DFT results

We ran an optimally tuned hybrid (PBE-based, with a spin-orbit correction) on CdBeTe2 (I-42d) and found that its calculated Eg^dir − Eg (optimally tuned hybrid) is 0.00 eV.
When MgTiN2 (Pmmn) is calculated with DFT (r2SCAN), the volume per atom is 11.6 Å³ per atom.